Simulation summary

Crystal  Space group  Method  Mean atomic volume [Å^3/atom]
Lu2B3  R-3m, rhombohedral  DFT (r2SCAN)  12.8